Computed values

Q: What does WC give for LiMgCdScTe4 (space group C2) (remark: doubtful: it includes the strain energy of another functional's geometry)?
A: The mixing energy relative to LiCd2ScTe4 and LiMg2ScTe4 in the I-42m structure is 0.778 meV atom⁻¹.